We ran r2SCAN+rVV10 on the reaction butanal → C4H7O* + H* (by C-H scission) on W native oxide, modeled as a-WO3 with 4.1 OH/nm² (slab cell with a surface area of 1.46 nm²) (remark: an unconfirmed saddle; its electronic state is in doubt; one patch of a glass that a learned potential made) and found that its lower bound on the transition state's imaginary frequency is 147 cm-1.
When an In atom (in C2H6In; bonded to 2 C, and to 2 N of the surface) of the adsorbed product of the step N-H* + InMe3 → N-InMe2* + CH4 on β-Si3N4(0001) (6.0 NH2/nm², 6.0 NH/nm²) (adsorbed at an areal density of 0.67/nm²) is calculated with r2SCAN on r2SCAN+rVV10 geometries (remark: the product may have lower forms), the Bader charge of In (ground state) is 1.44 e, the Bader charge of In (with the core hole, counting its charge) is 1.80 e and the adsorbate's gain of Bader electrons with the core hole (which overstates the charge transfer) is 0.32.